Simulation summary

amorphous InGaZnO4 of low density (4.75 g/cm³), O atom (neighbours Ga at 1.91 Å (which has 4 O), In at 2.14 Å (5 O), Zn at 2.20 Å (3 O), In at 2.21 Å (4 O); 2.54 Å from the defect) at an O vacancy holding one H (charge +1; as H on metal; the missing O was bonded to 1 In, 1 Ga and 2 Zn; nearest metals Zn at 1.7 Å, Zn at 1.9 Å, Ga at 2.2 Å, In at 2.5 Å and Zn at 3.1 Å) by LAK on r2SCAN geometries (remark: such values missed their lab check; a learned potential made the glass) => ¹⁷O quadrupole coupling constant (C_Q) 1.96 MHz, η (EFG) 0.77
amorphous SiO2 with 4.1 OH per nm², reaction O-H* + MoCl5 → O-MoCl4* + HCl, 1.45 nm² cell by rev-vdW-DF2//r2SCAN+rVV10 (remark: r2SCAN+rVV10 missed its lab check on barriers; a lower path may exist; one patch of a glass that a learned potential made; the slab has a lower form) => E$_{a}$ from the adsorbed state 0.59 eV, transition-state energy relative to the separated reactants -0.31 eV